DFT results

[r2SCAN+rVV10 shifted to the HSE06 gap] orthorhombic Cs4ZnBi2 (C2221): theoretical blueshift of the absorption onset from the bandgap = 0.52 eV, threshold energy for direct absorption of 10 per micrometer = 2.05 eV, 589 nm absorption coefficient due to k-conserving transitions = 13 per μm, limiting efficiency of a 0.5-micrometre-thick solar cell based on the direct absorption spectrum = 17.9 %
[r2SCAN meta-GGA] hexagonal LaPtZn (P-6m2): Pt–Zn nearest-neighbor distance = 2.56 Å, La–Pt nearest-neighbor distance = 3.23 Å
[r2SCAN meta-GGA] BaAl2Sn2 (Pnma): number of electrons in occupied 5p states per Ba atom = 6.0, band center ε_5p − E_F of occupied Ba states = -14.55 eV, number of electrons in occupied 3p states per Al atom = 2.1, band center ε_3p − E_F of occupied Al states = -3.70 eV, number of electrons in occupied 5s states per Sn atom = 1.3, band center ε_5s − E_F of occupied Sn states = -7.89 eV
[r2SCAN meta-GGA] rhombohedral Li4Pt3Si (R32): ε′(633 nm) = 0.44, dielectric loss factor ε″ at 633 nm wavelength = 16